Calculated properties

When the (010) surface of CoGa2 in No. 70 (d_slab = 6.5 Å) is calculated with r²SCAN, the avg. NN distance rNN is 2.366 angstrom, the slab thickness between the outermost nuclei is 5.838 angstrom and the minimum nearest-neighbour distance is 2.307 angstrom.

We ran HSE on CrCoNiPt in No. 47 (remark: doubtful) and found that its bulk modulus K is 136 GPa.

When W substituting for Zr in ScZr3O in R-3m (1 in 21) is calculated with optPBE-vdW (remark: doubtful: it includes the strain energy of another functional's geometry), the energy of substitution is 1.93 eV.

When the (001) surface of HfTi5In6 in No. 71 (d_slab = 19.0 Å) is calculated with SevenNet-l3i5 (machine-learned potential), the E_surf is 1.09 J/m^2.

We ran GGA-PBEsol on a Ga_Si center (next to 2 Si) in Y3Si4 in No. 63 (site fraction 1/16) and found that its density of states N(E) averaged over approximately EF ± 0.4 eV is 0.426 states/eV per atom.

When a N_O center (site 1 of 3) in ferrous selenate in No. 31 (3.12% N-doped) is calculated with r²SCAN (remark: not the ground state), the unit-cell parameter a is 6.032 angstrom, the unit cell dimension b is 4.965 angstrom, the cell parameter along the c axis is 4.781 angstrom, the mean separation between the doped site and its nearest neighbour (NN) is 1.640 angstrom and the volumetric strain based on volume per atom is -0.459 %.

We ran r²SCAN+rVV10 on Co2Ni in No. 141 and found that its calculated energy gap is 0.00 eV.

We ran vdW-DF3-opt2 on the (101) surface of La3Zn2 in I4/mmm (11.0 Å film) and found that its E_surf is 1.08 J/m^2.